* orthorhombic Sn₂Cu₃Ag₃ in Pmm2: vdW-DF-C09 formation energy 0.06 eV atom⁻¹
* tetragonal SnZrBa₂O₆ in P4/mmm: DFT (LDA) (remark: doubtful: it includes the strain energy of another functional's geometry) formation energy -3.12 eV atom⁻¹
* In2ScAlO6 in P4/mmm: PW91 formation energy -1.82 eV atom⁻¹
* trigonal Zn₃SeTe₂ in P3m1: DFT-PBEsol formation energy -0.46 eV atom⁻¹
* trigonal AlIn₂As₂Sb in P3m1: DFT-r2SCAN formation energy -0.33 eV atom⁻¹
* TaWCSi in R3m: PET-OMAD-S (machine-learned potential) (remark: doubtful: it relaxed to a cell whose proportions differ from the given one's by over 8%) formation energy -0.22 eV atom⁻¹
* tetragonal Al₃PdLa in I4mm: PET-MAD-S 1.6 (machine-learned potential) formation energy -0.76 eV atom⁻¹
* orthorhombic Ni₂SrC₂ in Fddd: DFT-PBE formation energy 0.26 eV atom⁻¹
* monoclinic ordered Ga₀.₅Al₀.₅As in Cm: DFT-PBEsol formation energy -0.36 eV atom⁻¹
* brannerite cadmium metavanadate: DFT-PBE (remark: doubtful: it includes the strain energy of another functional's geometry) formation energy -2.07 eV atom⁻¹
* tetragonal NiCo₅Nb₂Ti₂ in P4/mmm: DFT-r2SCAN (remark: doubtful: it includes the strain energy of another functional's geometry) formation energy -0.17 eV atom⁻¹
* NiRhCo2 in R-3m: RPBE (remark: doubtful: it includes the strain energy of another functional's geometry) formation energy 0.10 eV atom⁻¹
* monoclinic SnFe₃Mo₃Ge in Pm: DFT-r2SCAN (remark: doubtful: it includes the strain energy of another functional's geometry) formation energy 0.15 eV atom⁻¹
* rhombohedral CuMgPCl in R3m: DFT-PBE (remark: doubtful: it includes the strain energy of another functional's geometry) formation energy -0.67 eV atom⁻¹
* hexagonal VHfN₂ in P6̄m2: DFT-PBEsol formation energy -1.39 eV atom⁻¹
* Rb2BrI in P4/mmm: DFT-PBEsol formation energy -1.73 eV atom⁻¹